DFT results

alpha-quartz SiO2 (P3221), (Va_O + H_i) complex, charge 0, spin 1/2, about C1 symmetry, nucleus: O with 2 Si at 1.61 Å, 3.85 Å from the atom with the most spin / HSE06 (remark: this charge is never the stable one) / isotropic part of the ¹⁷O hyperfine tensor -2.07 MHz / axial component of the ¹⁷O hyperfine tensor, (A∥ − A_iso)/2 -0.77 MHz / ¹⁷O quadrupole coupling constant -5.33 MHz / EFG asymmetry parameter η 0.24 / Voronoi spin population of the atom 0.007 electrons / atomic p spin population ρp (PAW sphere) 0.002 electrons
monoclinic HfO2, Li_Hf center, charge -2, spin 1/2, about C1 symmetry, nucleus: O with 1 Li at 1.93 Å and 2 Hf at 1.95 to 2.02 Å, 2.81 Å from the atom with the most spin / PBEsol on HSE06 geometries (remark: this charge is never the stable one) / isotropic part of the ¹⁷O hyperfine tensor -6.42 MHz / axial component of the ¹⁷O hyperfine tensor, (A∥ − A_iso)/2 -7.64 MHz / ¹⁷O quadrupole coupling constant 1.49 MHz / Voronoi spin population of the atom 0.049 electrons
corundum (Al2O3), (N_O + Va_Al) complex, charge -1, spin 1/2, about C1 symmetry, nucleus: O with 3 Al at 1.76 to 1.83 Å, 2.76 Å from the atom with the most spin / DD-PBE0 on HSE06 geometries / isotropic part of the ¹⁷O hyperfine tensor -2.78 MHz / axial component of the ¹⁷O hyperfine tensor, (A∥ − A_iso)/2 -1.91 MHz / ¹⁷O quadrupole coupling constant 3.12 MHz / Voronoi spin population of the atom 0.010 electrons
ZrHfO4 (Pc), Ti_Hf center, polar orthorhombic phase, Hf and Zr in alternate (001) planes, charge +2, spin 1, about C1 symmetry, nucleus: O with 1 Ti at 1.90 Å, 1 Zr at 2.25 Å and 1 Hf at 2.53 Å, 2.75 Å from the atom with the most spin / r²SCAN on HSE06 geometries (remark: a lower, rearranged state exists; in a test radical the isotropic part was over 25% off the all-electron value) / isotropic part of the ¹⁷O hyperfine tensor -35.7 MHz / axial component of the ¹⁷O hyperfine tensor, (A∥ − A_iso)/2 -35.8 MHz